With r2SCAN+rVV10, we obtain for one N2 molecule in amorphous Si44O66 cell representing SiOₓ at x = 1.5 (at one cell's bottleneck, in a ring of 6 Si and 6 O atoms, centred 1.96 Å from the nearest atom of the undisturbed glass, closest contact N to O 2.44 Å) (remark: the glass is a bond-switching model) a jump length across the barrier of 6.6 Å, a maximum displacement of any glass atom between the initial and final states of the hop of 0.1 Å, a diffusion barrier of that individual hop from its less stable site, with coarser settings of 1.85 eV and an energy barrier for that single jump from its lower-energy side at coarser settings of 1.97 eV.